r2SCAN meta-GGA run on Pd8Co(301) surface [I4/mmm] finished: r2SCAN E_ads(H2S, molecular) = -0.78 eV